PET-OMAD-S (machine-learned potential) run on monoclinic Al₂GaIn₂N₈Y₃ (#8) finished: mean atomic volume = 12 Å^3/atom
r²SCANh run on rhombohedral Mg₃O₄Zn (#166) finished: calculated VBM–CBM gap = 4.8 eV
DFT (PBEsol) run on hexagonal AsMn₂Sb (#187) finished: net magnetization = 1.5 μB/atom
DFT (PBE) run on α-Zr (P63/mmc), +2% uniaxial strain along [11-20] finished: average transverse strain = -0.644 %